Calculated properties

r2SCAN predicts that the (311) surface of Ti5O (C2/c) has an electron work function of 3.9 eV.
r2SCAN predicts that tetragonal ZrInAl₂(110) (I4/mmm) has an electron work function of 3.9 eV.
r2SCAN gives hexagonal Fe₂P(101̄0) an electron work function of 4.7 eV.
r2SCAN gives cubic Rh₂ZnAl(111) (Fm3̄m) an electron work function of 4.5 eV.
r2SCAN gives orthorhombic RuSi(001) (Pnma) an electron work function of 4.5 eV.
r2SCAN+rVV10 gives orthorhombic LaNb₇S₁₆(100) (Pmma) an electron work function of 6.1 eV.
r2SCAN gives trigonal Ti₃Ge₂N₂(101̄2) (P3̄m1) an electron work function of 3.4 eV.
r2SCAN gives orthorhombic TaNiB₂(001) (Pnma) (spin polarisation off) an electron work function of 4.9 eV.
r2SCAN predicts that rhombohedral Fe₈Ga(011̄2) (R3̄) has an electron work function of 4.1 eV.
r2SCAN+rVV10 predicts that hexagonal Th₂CAs(101̄3) (P6₃/mmc) has an electron work function of 3.2 eV.
r2SCAN gives the (10-11) surface of Pt3CuSn4 (P-3m1) an electron work function of 4.5 eV.
r2SCAN gives the (01-12) surface of Sr3Ru2O9 (R-3m) an electron work function of 4.7 eV.
r2SCAN gives rhombohedral CaScO₂(101̄4) (R3̄m) an electron work function of 3.1 eV.
r2SCAN predicts that monoclinic Li₄Pt₂₁Cu₁₄(001) (C2/m) has an electron work function of 5.7 eV.
r2SCAN predicts that tetragonal SrCu₂Si₂(103) (I4/mmm) has an electron work function of 3.5 eV.
r2SCAN gives tetragonal MgFe₂Ir₄Be(211) (I4₁/amd) an electron work function of 4.5 eV.